monoclinic HfO2 [P21/c, #14], scandium–tantalum complex (Sc(Hf)–Ta(Hf)), charge +1, spin 1/2, about C1 symmetry, nucleus: Hf with 7 O at 2.04 to 2.21 Å, 2.14 Å from the atom with the most spin; r2SCAN on HSE06 geometries; net spin on the atom (in its Voronoi cell): -0.014 electrons
cubic Y2O3, silicon–vacancy complex (Si(Y)–V(O)), charge +2, spin 1/2, on the Y site with 6 O at a mean 2.28 Å, about C1 symmetry, nucleus: Si with 4 O at 1.68 to 1.69 Å, part of the defect, 3.74 Å from the atom with the most spin; PBEsol on HSE06 geometries; net spin on the atom (in its Voronoi cell): 0.010 electrons
monoclinic ZrO2, niobium–vacancy complex (Nb(Zr)–V(O)), charge -2, spin 1/2, on the O site with 4 Zr at a mean 2.21 Å, about C1 symmetry, nucleus: Nb with 6 O at 2.07 to 2.36 Å, part of the defect and with the most spin; PBEsol on HSE06 geometries; net spin on the atom (in its Voronoi cell): 0.629 electrons
Si-I, interstitial calcium (Ca(i)), charge 0, spin 1, about C3v symmetry, nucleus: Si with 4 Si at 2.33 to 2.49 Å and 1 Ca at 2.82 Å, 2.82 Å from the atom with the most spin, mean of 3 alike; HSE06 (remark: probably depends on the cell's size); net spin on the atom (in its Voronoi cell): 0.071 electrons; net p spin on the atom (in its PAW sphere): 0.016 electrons; net d spin on the atom (in its PAW sphere): 0.002 electrons
4H-SiC, sulfur–oxygen complex (S(C)–O(i)), 4H polytype, charge +1, spin 1/2, on the quasi-cubic site of C, about C1 symmetry, nucleus: Si with 1 O at 1.78 Å and 4 C at 1.90 to 1.95 Å, 1.9 Å from the atom with the most spin; PBEsol on HSE06 geometries (remark: this charge is never the stable one); net spin on the atom (in its Voronoi cell): -0.005 electrons
β-Si3N4 [P63/m], Se on N's site, charge -2, spin 1/2, on the N site with 3 Si at a mean 1.74 Å, about C1 symmetry, nucleus: Si with 3 N at 1.79 to 1.86 Å, 1 Se at 2.36 Å and 1 Si at 2.45 Å, 2.99 Å from the atom with the most spin; PBEsol on HSE06 geometries (remark: this charge is never the stable one); net spin on the atom (in its Voronoi cell): 0.103 electrons
zinc-blende GaAs [F-43m, #216], interstitial tantalum (Ta(i)), charge +1, spin 1, about C3v symmetry, nucleus: Ga with 4 As at 2.38 to 2.55 Å and 1 Ta at 2.69 Å, 2.69 Å from the atom with the most spin, mean of 3 alike; r2SCAN on HSE06 geometries; net spin on the atom (in its Voronoi cell): 0.044 electrons
zinc-blende GaP [F-43m], S on P's site next to S on P's site, charge +1, spin 1/2, about C2v symmetry, nucleus: P with 4 Ga at 2.35 to 2.36 Å, 9.7 Å from the atom with the most spin, mean of 4 alike; HSE06 (remark: this charge is never the stable one); net spin on the atom (in its Voronoi cell): 0.001 electrons
theta-Al2O3, vacancy–vacancy complex (V(O)–V(O)), charge +1, spin 1/2, on the O site with 3 Al at a mean 1.83 Å and the O site with 3 Al at a mean 1.79 Å, about C1 symmetry, nucleus: Al with 2 O at 1.78 to 1.81 Å, with the most spin; HSE06 (remark: this charge is never the stable one); net spin on the atom (in its Voronoi cell): 0.290 electrons; net p spin on the atom (in its PAW sphere): 0.055 electrons; net d spin on the atom (in its PAW sphere): 0.007 electrons
ordered Hf0.5Zr0.5O2 [Pc, #7], aluminum–aluminum complex (Al(Hf)–Al(Hf)), polar orthorhombic phase, Hf and Zr in alternate (001) planes, charge -1, spin 1/2, about C1 symmetry, nucleus: Hf with 7 O at 2.05 to 2.31 Å, 3.61 Å from the atom with the most spin; DD-PBE0 on HSE06 geometries (remark: this charge is never the stable one); net spin on the atom (in its Voronoi cell): 0.001 electrons
wurtzite AlN [P63mc], Ge on Al's site next to Y on Al's site, charge 0, spin 1/2, about C1 symmetry, nucleus: Y with 5 N at 2.16 to 2.93 Å, part of the defect, 2.92 Å from the atom with the most spin; DD-PBE0 on HSE06 geometries (remark: this charge is never the stable one); net spin on the atom (in its Voronoi cell): 0.119 electrons
α-Ge, substitutional chromium atom (Cr(Ge)), at the measured lattice, charge -1, spin 3/2, about C3v symmetry, nucleus: Ge with 4 Ge at 2.43 to 2.46 Å, 3.96 Å from the atom with the most spin, mean of 3 alike; PBEsol on HSE06 geometries (remark: may be spin-contaminated; sensitive to the k-mesh); net spin on the atom (in its Voronoi cell): 0.001 electrons
diamond (C), boron–oxygen complex (B(C)–O(C)), charge -2, spin 1/2, about C1 symmetry, nucleus: C with 4 C at 1.53 to 1.55 Å, 2.33 Å from the atom with the most spin, the lower in isotropic coupling's size of 2 such; r2SCAN on HSE06 geometries; net spin on the atom (in its Voronoi cell): 0.032 electrons
zinc-blende InP [F-43m], Si on P's site, charge 0, spin 1/2, about Cs symmetry, nucleus: In with 3 P at 2.55 to 2.59 Å and 1 Si at 2.56 Å, 2.56 Å from the atom with the most spin, mean of 2 alike; r2SCAN on HSE06 geometries (remark: sensitive to the k-mesh); net spin on the atom (in its Voronoi cell): 0.011 electrons
sinoite (Si2N2O), carbon–carbon complex (C(N)–C(N)), charge 0, spin 1, about C1 symmetry, nucleus: Si with 1 O at 1.63 Å, 2 N at 1.72 to 1.73 Å and 1 C at 1.80 Å, 3.55 Å from the atom with the most spin; PBEsol on HSE06 geometries; net spin on the atom (in its Voronoi cell): 0.019 electrons